Calculated properties

Compound & Space group & Method & Result \\
\hline
InGa$_4$AlSb$_6$ & P3m1 & PBEsol & lowest zone-centre optic mode frequency (negative when imaginary) 26.60 1/cm \\
SrMnRhAs2 & F222 & WC & total magnetic moment per atom 0.00 Bohr magnetons per atom \\